compound, space group, system, method, remark, result
tetragonal PdSe, P4_2/mbc, "As substituting for Se, lattice site 16i, frac. coords [0.11, 0.82, 0.22]", r2SCAN with HSE06 band edges, -, ε(+/-) − E_v 0.53 eV; E_c − ε(+/-) 0.39 eV
cubic K3Sb, -, "Sr substituting for K, Wyckoff site 8c, atomic coordinates 0.25, 0.25, 0.25", HSE06, -, ε(+/0) − E_v 1.46 eV; E_c − ε(+/0) 0.01 eV
Y3AlO6, R-3, "(11-20) surface, ending in half a plane of O over Y, from the bulk band edges", r2SCAN, -, electron affinity 0.16 eV
orthorhombic TiSi, Cmcm, dilute-limit P incorporation, r2SCAN, it replaces Si, ΔH_soln (at solute saturation) 0.60 eV; solute misfit volume -2.4 Å³ per solute atom
monoclinic Ba(N3)2, P2_1/m, "C substituting for N, position 2e, fractional coordinates 0.35, 0.25, 0.89, with the crystal's decomposition phases as atomic reservoirs", r2SCAN with HSE06 band edges, -, formation energy E_f of the defect with charge 0 for a Fermi level at the top of the valence band 2.32 eV; formation energy E_f of the defect with charge -1 for a Fermi level at the top of the valence band 3.93 eV
monoclinic Mg2Si2AsP3, C2, "P-on-As antisite defect, growth conditions giving the lowest defect formation energy", r2SCAN with HSE06 band edges, -, E_form (E_F at midgap) 0.01 eV
monoclinic Ga2O3, -, Hf substituting for Ga complexed with C substituting for O, HSE06, -, net spin moment at charge +1 0 μ_B; net spin moment at charge -1 0 μ_B
half-Heusler ScPtSb, -, "Te substituting for Sb, growth conditions giving the lowest defect formation energy", r2SCAN with HSE06 band edges, further charges may be stable, E_form (E_F at midgap) 0.85 eV
SrLaAsSe, R3m, "O on As's site, in the growth that favours it most", r2SCAN+rVV10 with HSE06 band edges, -, E_form (E_F at midgap) 0.13 eV
alpha-Cu2P2O7, C2/c, "(10-1) facet, terminated by O over O (out of CuO), O (out of PO), P (out of PO), Cu (out of CuO) and O", r2SCAN, -, "O surface-atom displacement along the outward normal, referenced to the slab center -0.23 Å"
Co13Ga3, Amm2, "(011) surface, ending in Co3Ga over 4 Co and, on the other side, ending in Co2Ga2 over 4 Co", r2SCAN, -, "average surface formation energy 1.97 J/m²; average of the principal surface stresses (mean of both faces, tension positive) 2.2 N/m"
Ti8O15, P-1, "(1-20) surface, ending in half a plane of O over O, O, half a plane of O and 2 O", r2SCAN+U, -, "O surface-atom displacement along the outward normal, referenced to the slab center -0.16 Å"